DFT results

formula, symmetry, case, measured, functional, remark, result
AgAu3Co3, I4mm, -, -, PET-OMat-S (machine-learned potential), -, lowest zone-center optical phonon frequency (negative if imaginary) 44.17 cm⁻¹
Au2InSb, P21/m, -, -, r²SCAN+rVV10, -, N(E) within ~0.2 eV of E_F 0.416 states/eV per atom
Fe3HoZn2, P6/mmm, -, -, r2SCAN, -, V/N 15 Å^3/atom
In2Ir, Fm-3m, -, -, vdW-DF2, -, C44 20.81 GPa; ν_H 0.373; longitudinal sound speed in the polycrystalline material 3.290 km/s; shear sound speed (polycrystalline) 1.483 km/s; Debye temperature from elastic constants 172.3 K
Hg2S3Sn2Te, P4mm, -, -, PBEsol+D3(BJ), doubtful: it includes the strain energy of another functional's geometry, E_form -0.3 eV per atom
BaCl6Pd, R-3m, -, -, PBEsol+DMFT, -, maximum PM-phase persistent d-shell moment 0.023 Bohr magnetons; largest instantaneous d-electron local moment 1.066 Bohr magnetons
Ba6Ni5Se15, R32, -, -, optB88-vdW, doubtful: it includes the strain energy of another functional's geometry, E_form -1.1 eV per atom
TlNiF3, Pm-3m, on the lattice of TlPdF3, "unstrained TlNiF3 (6H, P63/mmc): saturation moment per atom 0.084 μB (77 K)", r2SCAN, -, net spin moment 0.4 μB per atom